Be incorporated on the In sublattice complexed with antisite P on the In sublattice in zinc-blende InP (charge 0, Cs symmetry, local vibrational mode: the 5th highest of 13 found about its light atoms) was studied in r2SCAN (remark: further local modes may be missing; may lie within the host's longitudinal optical band), where its mode kinetic energy fraction on the defect P equals 0.43, its fractional contribution to the mode kinetic energy from one P neighbor 2.31 Å from the defect's P equals 0.14, its fraction of the mode's kinetic energy on one P atom 2.28 Å from the defect P (larger fraction of 2 such atoms) equals 0.14, its mode localisation by kinetic energy fraction on the more weakly participating of 2 P neighbours 2.28 Å from the defect's P equals 0.13 and its angle of the mode eigenvector to a ⟨111⟩ axis at the defect's phosphorus atom equals 18 degrees.

Within r2SCAN, antisite C on the Si sublattice complexed with antisite C on the Si sublattice in 3C-SiC (space group F-43m) (3C polytype, charge +2, Cs symmetry, local vibrational mode: the highest of 6, mainly a stretch of C-C) (remark: the structure may be metastable in r2SCAN) is found to have a kinetic-energy share of the mode on the defect's C lying closer to its nearest C neighbour of 0.53, a fractional contribution to the mode kinetic energy from one C neighbor 1.48 Å from the defect's C of 0.42 and a tilt of the vibration direction away from a ⟨111⟩ axis for the defect C with the shorter separation from its nearest C of 26 degrees.

Within r2SCAN, B incorporated on the Ga sublattice complexed with Be incorporated on the Ga sublattice in wurtzite GaN (space group P6<sub>3</sub>mc) (charge 0, Cs symmetry, local vibrational mode: the 9th highest of 11, in a phonon gap) is found to have a mode kinetic energy fraction on the defect Be of 0.32, a mode kinetic energy fraction on the defect B of 0.10, a mode kinetic energy fraction on N at 1.67 Å from the defect's B of 0.07, a mode kinetic energy fraction on N at 1.66 Å from the defect's B of 0.07, a mode kinetic energy fraction on N at 1.65 Å from the defect's B of 0.07 and a mode kinetic energy fraction on N at 1.60 Å from the defect's B of 0.06.

N on O's site next to a vacancy of Y in cubic Y2O3 (space group Ia-3) (charge +4, C1 symmetry, local vibrational mode: the highest of 6, mainly a stretch of O-N) was studied in r2SCAN, where its mode kinetic energy fraction on the defect N equals 0.71, its mode kinetic energy fraction on O at 1.24 Å from the defect's N equals 0.23, its mode kinetic energy fraction on O at 1.26 Å from the defect's N equals 0.05 and its angle of the mode eigenvector to a ⟨100⟩ axis at the defect's nitrogen atom equals 16 degrees.